First-principles data

DFT (r2SCAN) predicts that monoclinic Y3Zn4Sn2 (space group C2/m) has a ρλ product along the least favorable axis of 54.1 ×10⁻¹⁶ Ω m².

DFT (r2SCAN) gives triclinic Zr6RuN (space group P-1) an unscreened Drude plasma energy of 2.73 eV, an unscreened plasma energy (minimum over polarisation directions) of 2.48 eV, an energy of the lowest plasmon mode of 16.33 eV, a solar absorptance at zero transmittance of 43 %, a daylight transmission at 10 nm thickness of 20 % and a spectral extent of optical hyperbolicity of 0.00 eV.

r²SCAN with spin–orbit coupling gives C16H14NPS2 (space group Pc) a r²SCAN energy gap with spin-orbit interaction of 3.07 eV.

DFT (r2SCAN) gives tetragonal SrLaPt2 (space group P4/mmm) a plasma energy ħω_p of 4.79 eV, a root mean square (RMS) electron velocity on the Fermi surface of 7.40 ×10⁵ m/s, a ρλ of 16.8 ×10⁻¹⁶ Ω m², a smallest principal plasma frequency of 4.71 eV, a largest principal value of ωp of 4.83 eV and a product of resistivity and electron mean free path along the most favourable axis of 16.6 ×10⁻¹⁶ Ω m².

DFT (r2SCAN) gives cubic TaCo4Au (space group F-43m) a dip position in the reflection spectrum of 480 nm and a R at the reflectance dip of 54 %.

r²SCAN with spin–orbit coupling predicts that orthorhombic SrB4Se7 (space group Pmn21) has a magnitude of the valence-band spin splitting of 3 meV and a SOC-induced conduction-band spin splitting of 0.00 meV.

DFT (r2SCAN) gives Au3In2 (space group P-3m1) a formation energy from the elements of -0.22 eV atom⁻¹.

DFT (r2SCAN) predicts that La2Pt4Sn3Sb (space group P-4m2) has a number of 5d electrons per lanthanum atom in filled states of 2.1, a band center ε_5d − EF of occupied La states of -2.51 eV, a number of 4f electrons per lanthanum atom in filled states of 0.2, a band center ε_4f − EF of occupied La states of -1.86 eV, a number of 5d electrons per platinum atom in filled states of 9.1 and a band center ε_5d − EF of occupied Pt states of -3.62 eV.

DFT (r2SCAN) gives Zn2TiO4 (space group C2/m) a me* of 2.00 mₑ.

DFT (r2SCAN) gives orthorhombic Sc6Au5In (space group Immm) a shear modulus of 37.0 GPa, a modulus of elasticity of 99.5 GPa, a transverse contraction ratio of 0.35, a theoretical density of 9.55 g/cm3, a bulk modulus −V(∂P/∂V) of 108 GPa and a universal elastic anisotropy (AU) of 0.69.

DFT (r2SCAN) gives orthorhombic BaRh2AsP (space group Cmcm) an EFG tensor eigenvalue Vzz for Ba of -8.38 ×10²¹ V/m², a barium electric field gradient (EFG) asymmetry parameter of 0.03, a magnitude of CQ(Ba) of 47.8 MHz, a highest pure quadrupole resonance frequency of barium of 23.9 MHz, an EFG tensor eigenvalue Vzz for Rh of 4.12 ×10²¹ V/m² and a rhodium electric field gradient (EFG) asymmetry parameter of 0.89.

DFT (r2SCAN) gives monoclinic W2As3 (space group C2/m) a C44 of 88.4 GPa, a C55 of 108 GPa, a C66 of 105 GPa, a C15 of 44.6 GPa, a C25 of -16.2 GPa and a C35 of -5.1 GPa.

hybrid DFT (HSE06) gives orthorhombic CaVSi4O11 (space group Pna21) a calculated VBM–CBM gap of 4.81 eV.

r²SCAN+rVV10 gives CsTlCl2 (space group R-3m) a formation energy from the elements of -1.73 eV atom⁻¹.

r²SCAN+rVV10 predicts that orthorhombic Fr3InBi2 (space group Ibam) has a formation energy from the elements of -0.48 eV atom⁻¹.

r²SCAN+U predicts that SrFe(TeO3)2 (space group C2/c) has a V/N of 18.3 A^3/atom.

DFT (r2SCAN) predicts that Gd-211 (BaGd2CuO5) has a minimum copper–oxygen bond distance d_min of 1.98 angstrom, a minimum gadolinium–oxygen bond distance d_min of 2.32 angstrom and a minimum barium–oxygen bond distance d_min of 2.60 angstrom.

DFT (r2SCAN) predicts that monoclinic K4Os2O9 (space group C2) has a formation energy from the elements of -1.53 eV atom⁻¹.

r²SCAN+rVV10 predicts that trigonal Gd2PoS2 (space group P-3m1) has a calculated minimum direct band gap of 1.95 eV and a calculated SOC-corrected band gap of 1.12 eV.

r²SCAN+rVV10 gives rhombohedral Y8GaTe4Se3 (space group R-3m) a g(EF) of 0.29 per eV per atom.

r²SCAN+rVV10 predicts that monoclinic FeNb3Se8S2 (space group Pm) has a V/N of 21.3 A^3/atom.

DFT (r2SCAN) gives 2H-NaTaS2 a formation energy from the elements of -1.37 eV atom⁻¹.

r²SCAN+U shifted to the HSE06 gap predicts that Na2MnTiF8 (space group Cmmm) has a refractive index at 589 nm for light polarized along a of 1.51, a b-axis refractive index at 589 nm of 1.47 and a refractive index along the c axis at 589 nm of 1.66.

DFT (r2SCAN) gives monoclinic Ge2ON2 (space group Cc) an E_hull of 73 meV per atom, a cohesive energy per atom of 4.62 eV atom⁻¹ and a theoretical density of 4.80 g/cm3.

DFT (r2SCAN) gives Cu12ZnGe3 (space group P4/mmm) a formation energy from the elements of 0.01 eV atom⁻¹.

DFT (r2SCAN) predicts that orthorhombic Ca3Pt3Al (space group Cmcm) has an ε1 at 633 nm of -5.4 and an optical dielectric constant (imaginary part, 633 nm) of 7.0.

DFT (r2SCAN) predicts that monoclinic Fe3Pd6Al (space group P21/m) has a Fe 3d projected DOS at the Fermi level (states/eV per Fe atom) of 0.63, a Pd 4d projected DOS at the Fermi level (states/eV per Pd atom) of 0.22 and an Al 3p projected DOS at the Fermi level (states/eV per Al atom) of 0.29.

DFT (r2SCAN) predicts that tetragonal CaRh2In (space group P4/mmm) has a ρλ product along the least favorable axis of 15.0 ×10⁻¹⁶ Ω m².

DFT (r2SCAN) predicts that rhombohedral BaPtAuIn (space group R3m) has an absorptive part of the interband relative permittivity at 0.5 eV of 67, an absorptive part of the interband relative permittivity at 0.75 eV of 37, an absorptive part of the interband relative permittivity at 1 eV of 16, an absorptive part of the interband relative permittivity at 1.25 eV of 16, an absorptive part of the interband relative permittivity at 1.5 eV of 14 and an absorptive part of the interband relative permittivity at 2 eV of 7.7.

DFT (r2SCAN) predicts that monoclinic LiTbP4O12 (space group C2/c) has a K/G of 1.59, a longitudinal wave speed cL of 5.58 km/s, a transverse sound velocity of 3.26 km/s, a vm of 3.62 km/s, a Debye temperature θD of 467 K and a κph,min of 1.3 W m-1 K-1.

DFT (r2SCAN) gives orthorhombic LaRuGa4 (space group Cmcm) a g(EF) of 0.44 per eV per atom.

DFT (r2SCAN) gives hexagonal MnNi3Ge2 (space group P63/mmc) a g(EF) of 0.56 per eV per atom.